Compound; Case; Theory; Remark; Energy relative to the wurtzite phase [meV per formula unit]
AlN in the flat-layer P6_3/mmc-type hexagonal structure (planarity imposed), 4.17% of cation sites occupied by Gd; stress-free, one quasi-random Al46Gd2N48 cell; HSE06 on r²SCAN+rVV10 geometries; not checked against measurements; 230.6